{"formula": "sapphire (Al2O3)", "case": "lanthanum substituting for aluminum neighboring an interstitial copper atom, charge +3, spin 1, about C1 symmetry, nucleus: Cu with 6 O at 1.87 to 1.93 Å and 1 Al at 2.27 Å, part of the defect and with the most spin", "xc": "DD-PBE0 on HSE06 geometries", "remark": "not checked against measurements", "⁶³Cu quadrupole coupling constant CQ [MHz]": 14.1}